First-principles data

Mg2ScCu [I4/mmm], (100) surface, 4.5 Å film by HSE06 hybrid DFT => workfunction 3.4 eV
Au$_{2}$PtMg$_{3}$(110) surface [P4/mmm], thickness t = 9.0 Å by r²SCAN+SOC => workfunction 4.1 eV
La6RhCo2 [P-31m], (11-20) surface, 10.4 Å film by r2SCAN meta-GGA => workfunction 2.5 eV
InAuZrTe3 [Cmcm], (010) surface, 22.4 Å film by r2SCAN meta-GGA => workfunction 4.1 eV
MnNb$_{8}$(100) surface [I4/mmm], thickness t = 19.3 Å by r2SCAN meta-GGA => workfunction 3.7 eV
Sc2RhZn [P4/mmm], (110) surface, 4.6 Å film by r2SCAN meta-GGA => workfunction 3.5 eV
Ag3SF2 [Immm], (010) surface, 4.9 Å film by HSE06 hybrid DFT (remark: doubtful) => workfunction 5.6 eV
Pt$_{3}$La$_{3}$P$_{2}$(001) surface [Cmcm], thickness t = 7.7 Å by GAM => workfunction 3.7 eV
ZrSeTe, 2D sheet by SOGGA => workfunction 5.0 eV
Ga$_{2}$SrSi$_{2}$(11$\bar{2}$0) surface [P$\bar{3}$m1], thickness t = 6.3 Å by GGA-PBEsol => workfunction 3.9 eV
In$_{3}$Ag$_{2}$RhLa$_{3}$(10$\bar{1}$0) surface [P$\bar{6}$2m], thickness t = 19.5 Å by optPBE-vdW => workfunction 3.0 eV
Ru$_{4}$WV$_{5}$(110) surface [P4/mmm], thickness t = 8.5 Å by BEEF-vdW => workfunction 4.9 eV